Computed values

At the ωB97X-D3(BJ) level, gaseous Sc(SiHCl2)Br2 shows an electric dipole magnitude of 1.89 D.

At the PBE0-D3(BJ) level, gaseous Te(NHMe)2 shows a dipole moment of the molecule, μ of 1.93 D, an energy of the highest occupied molecular orbital of -5.99 eV, a theoretical HOMO–LUMO gap of 5.51 eV, a zero-point energy (ZPE) of 284.1 kJ/mol, a S°_298 of 369 J/(mol K) and a harmonic ν̃ of the most intense IR band of 474 1/cm.

According to scalar-relativistic r2SCAN, an isolated neutral Y–Ba atom pair (lowest electronic state located, positive if the negative end points away from Ba) has a μ(R = 1.4 Å) of 0.46 D, a μ(R = 1.5 Å) of 0.51 D, a μ(R = 1.6 Å) of 0.63 D, a μ(R = 1.8 Å) of 0.61 D, a μ(R = 2 Å) of 1.06 D and a μ(R = 2.2 Å) of 2.09 D.

According to rev-vdW-DF2, gaseous Ga(iPr-guan)(NMe2)2 (from the crystal with space group P21/c, 4 formula units per primitive cell) has a magnitude of the molecular dipole of 5.17 D and a mean Ga-N bond length of 1.937 Å.

At the scalar-relativistic r2SCAN level, an isolated pair of neutral S and Pd atoms (lowest electronic state found, positive if the Pd end is positive) shows a μ(R = 2 Å) of 2.58 D.

At the scalar-relativistic r2SCAN level, an isolated pair of neutral B and Y atoms (lowest electronic state found, positive if the Y end is positive) shows a μ(R = 0.4 Å) of 0.52 D, a μ(R = 0.45 Å) of 0.69 D, a μ(R = 0.5 Å) of 0.93 D, a μ(R = 0.6 Å) of 1.60 D, a μ(R = 0.7 Å) of 2.47 D and a μ(R = 0.8 Å) of 3.38 D.

According to ωB97X-D3(BJ), gaseous Nb(SiH2F)F4 has an electric dipole magnitude of 0.99 D.

According to scalar-relativistic r2SCAN, an isolated neutral Ar–Zn atom pair (lowest electronic state located, positive if the negative end points away from Zn) has a μ(R = 1.1 Å) of -3.65 D, a μ(R = 1.2 Å) of -4.13 D, a μ(R = 1.3 Å) of -4.45 D, a μ(R = 1.4 Å) of -4.63 D, a μ(R = 1.5 Å) of -4.68 D and a μ(R = 1.6 Å) of -4.61 D.

According to ωB97M-V without VV10//ωB97X-D3(BJ), gaseous GeMe3(SiMe3) (name: trimethyl(trimethylsilyl)germane) has a permanent dipole moment (PDM) of 0.45 D.

At the PBE0-D3(BJ) level, gaseous Cr(tfac)3 (tfac: trifluoroacetylacetonato) shows a dipole moment of the molecule, μ of 3.74 D, an energy of the highest occupied molecular orbital of -7.15 eV, a theoretical HOMO–LUMO gap of 4.51 eV, a zero-point energy (ZPE) of 717.1 kJ/mol, a S°_298 of 839 J/(mol K) and a harmonic ν̃ of the most intense IR band of 1672 1/cm.

At the ωB97M-V without VV10//ωB97X-D3(BJ) level, gaseous TiMe (name: methyltitanium) shows a permanent dipole moment (PDM) of 2.13 D.

At the ωB97M-V without VV10//ωB97X-D3(BJ) level, gaseous GeFCl2 (name: dichlorofluorogermyl radical) shows a permanent dipole moment (PDM) of 1.67 D.